Calculated properties

Formula & Space group & Functional & Result \\
\hline
Ba3 Nb2 O18 P4 & P-1 & r2SCAN meta-GGA & nearest neighbours (P–O) 1.51 Å; nearest neighbours (Nb–O) 1.75 Å; nearest neighbours (Ba–O) 2.73 Å \\
As1 Cr1 Fe1 O3 Sr2 & P4/nmm & r2SCAN meta-GGA & nearest neighbours (Cr–O) 1.88 Å; nearest neighbours (Fe–As) 2.44 Å; nearest neighbours (Sr–O) 2.44 Å \\
Ca1 Sc2 Te4 & P2/m & r2SCAN+rVV10 & nearest neighbours (Sc–Te) 2.87 Å; nearest neighbours (Ca–Te) 3.09 Å \\
Ag6 F8 Mg1 & R-3 & r2SCAN meta-GGA & nearest neighbours (Mg–F) 1.98 Å; nearest neighbours (Ag–F) 2.37 Å \\
Ga4 La2 O9 & Pbam & r2SCAN meta-GGA & nearest neighbours (Ga–O) 1.80 Å; nearest neighbours (La–O) 2.34 Å \\
Zn4CoO5 & P3m1 & r2SCAN+U & nearest neighbours (Co–O) 1.97 Å; nearest neighbours (Zn–O) 1.97 Å \\
O4 Pd2 Pr1 & I41/a & r2SCAN meta-GGA & nearest neighbours (Pd–O) 2.00 Å; nearest neighbours (Pr–O) 2.45 Å \\
Cs1 S2 Tb1 & R-3m & r2SCAN+rVV10 & nearest neighbours (Tb–S) 2.78 Å; nearest neighbours (Cs–S) 3.46 Å \\
Bi2 Cl1 Eu1 O4 & P4/mmm & r2SCAN meta-GGA & nearest neighbours (Bi–O) 2.23 Å; nearest neighbours (Eu–O) 2.41 Å; nearest neighbours (Bi–Cl) 3.40 Å \\
Sr2Pt3O8 & R-3m & r2SCAN meta-GGA & nearest neighbours (Pt–O) 2.03 Å; nearest neighbours (Sr–O) 2.40 Å \\
N1 Sm1 & Fm-3m & r2SCAN meta-GGA & nearest neighbours (Sm–N) 2.53 Å \\
Ca3IrO6 & P21/c & r2SCAN meta-GGA & nearest neighbours (Ir–O) 1.92 Å; nearest neighbours (Ca–O) 2.26 Å \\
spinel CdCr2S4 & - & r2SCAN meta-GGA & nearest neighbours (Cr–S) 2.43 Å; nearest neighbours (Cd–S) 2.50 Å \\
Na1 Nd1 S2 & R-3m & r2SCAN meta-GGA & nearest neighbours (Nd–S) 2.85 Å; nearest neighbours (Na–S) 2.96 Å \\
Ag1 Ge1 In1 S4 & I-4 & r2SCAN+rVV10 & nearest neighbours (Ge–S) 2.22 Å; nearest neighbours (In–S) 2.48 Å; nearest neighbours (Ag–S) 2.53 Å \\
Cu2 Hg1 S3 Se1 Sn1 & Cm & r2SCAN meta-GGA & nearest neighbours (Cu–S) 2.29 Å; nearest neighbours (Cu–Se) 2.45 Å; nearest neighbours (Sn–S) 2.45 Å; nearest neighbours (Hg–S) 2.58 Å \\
Ba4 O1 P2 & Cmce & r2SCAN+rVV10 & nearest neighbours (Ba–O) 2.59 Å; nearest neighbours (Ba–P) 3.18 Å \\
B1 W2 & I4/mcm & r2SCAN meta-GGA & nearest neighbours (B–B) 2.38 Å; nearest neighbours (W–B) 2.38 Å \\
Cs1 O8 S2 V1 & P-3 & r2SCAN+U & nearest neighbours (S–O) 1.45 Å; nearest neighbours (V–O) 2.01 Å; nearest neighbours (Cs–O) 3.11 Å \\
Cu3 Nb2 O8 & P-1 & r2SCAN meta-GGA & nearest neighbours (Nb–O) 1.80 Å; nearest neighbours (Cu–O) 1.88 Å \\
As2 Ni2 O7 & P1 & r2SCAN+U & nearest neighbours (As–O) 1.63 Å; nearest neighbours (Ni–O) 1.97 Å \\
malayaite (CaSnSiO5) & - & r2SCAN meta-GGA & nearest neighbours (Si–O) 1.64 Å; nearest neighbours (Sn–O) 1.96 Å; nearest neighbours (Ca–O) 2.22 Å \\
Ag2 S1 & P21212 & r2SCAN+rVV10 & nearest neighbours (Ag–S) 2.46 Å \\
Ba1 F7 Sb1 & P-1 & r2SCAN meta-GGA & nearest neighbours (Sb–F) 1.89 Å; nearest neighbours (Ba–F) 2.54 Å \\